{"formula": "MnPt5Cu2", "sg": "I4/mmm", "xc": "r2SCAN", "electric field gradient (EFG) V_zz at manganese nuclei [×10²¹ V/m²]": -0.49, "manganese electric field gradient (EFG) asymmetry parameter": 0.00, "absolute value of the nuclear quadrupole coupling constant of manganese [MHz]": 3.87, "highest Mn NQR frequency [MHz]": 1.16, "electric field gradient (EFG) V_zz at copper nuclei [×10²¹ V/m²]": -0.48, "copper electric field gradient (EFG) asymmetry parameter": 0.00}
{"formula": "C14H12N2O8", "sg": "P-1", "xc": "r2SCAN+rVV10", "d_NN(H–O) [angstrom]": 0.99, "d_NN(H–N) [angstrom]": 1.06, "d_NN(C–H) [angstrom]": 1.08, "d_NN(C–O) [angstrom]": 1.21, "nearest-neighbour C–C distance [angstrom]": 1.38}
{"formula": "Ba3Ni2Sb4", "sg": "C2/m", "xc": "r2SCAN+rVV10", "real part of the dielectric constant at a wavelength of 633 nm": 4.8, "ε_2 at 633 nm": 8.3}
{"formula": "Tl3U3HfS8", "sg": "R-3m", "xc": "r2SCAN+rVV10", "V/N [Å³ per atom]": 27.3}
{"formula": "LaBi3Mn8O20", "sg": "Pm", "xc": "r2SCAN+U", "elastic constant C46 [GPa]": 0.2}
{"formula": "C12H16Br2CuN4O2", "sg": "P-1", "xc": "HSE06", "maximum absolute site-projected moment within Cu spheres [μ_B]": 0.65}
{"formula": "Zr2CuAu", "sg": "Pmma", "xc": "r2SCAN", "Fermi-level DOS projected onto Zr 4d orbitals (per eV per Zr atom)": 0.72, "Fermi-level DOS projected onto Cu 3d orbitals (per eV per Cu atom)": 0.057, "Fermi-level DOS projected onto Au 5d orbitals (per eV per Au atom)": 0.051}
{"formula": "La6SbP2Te3", "sg": "C2/m", "case": "121Sb Mössbauer spectrum", "xc": "r2SCAN+rVV10", "Sb isomer shift relative to InSb [mm/s]": 1.14, "antimony nuclear quadrupole coupling e²Qq [mm/s]": -1.06, "electric field gradient (EFG) V_zz at antimony nuclei [×10²¹ V/m²]": 2.42, "antimony electric field gradient (EFG) asymmetry parameter": 0.22}
{"formula": "Cr3MnPt12", "sg": "P4/mmm", "xc": "r2SCAN", "V/N [Å³ per atom]": 14.9}
{"formula": "Gd5Ge3O", "sg": "P6_3/mcm", "xc": "r2SCAN", "d_NN(Gd–O) [angstrom]": 2.53, "d_NN(Gd–Ge) [angstrom]": 2.95}
{"formula": "ZrRh5Al4", "sg": "P4/mmm", "xc": "r2SCAN", "(ρλ)_max (worst transport axis) [×10⁻¹⁶ Ω m²]": 22.6}
{"formula": "Y2Co2Te", "sg": "P63/mmc", "xc": "r2SCAN", "4d-projected electron count per Y site in the occupied bands": 2.1, "E_F-referenced center of mass of the occupied Y 4d partial DOS [eV]": -2.58, "3d-projected electron count per Co site in the occupied bands": 7.8, "E_F-referenced center of mass of the occupied Co 3d partial DOS [eV]": -2.47, "5s-projected electron count per Te site in the occupied bands": 1.7, "E_F-referenced center of mass of the occupied Te 5s partial DOS [eV]": -11.76}
{"formula": "Ba2Pd4GaAs3", "sg": "P-4m2", "xc": "r2SCAN", "average net Bader charge per Ba atom [e]": 1.28, "average net Bader charge per Pd atom [e]": -0.42, "average net Bader charge per Ga atom [e]": 0.32, "average net Bader charge per As atom [e]": -0.40}
{"formula": "AgAu5Zn4", "sg": "P4/mmm", "xc": "r2SCAN", "real part of the dielectric constant at a wavelength of 633 nm": -17, "ε_2 at 633 nm": 7.7}
{"formula": "K2Na3OsO6", "sg": "C2/m", "xc": "r2SCAN", "maximum local spin magnetic moment μ_spin within a sphere [μ_B]": 0.40}
{"formula": "CuAuSi", "sg": "F-43m", "xc": "r2SCAN", "real part of the dielectric constant at a wavelength of 633 nm": -16, "ε_2 at 633 nm": 2.2}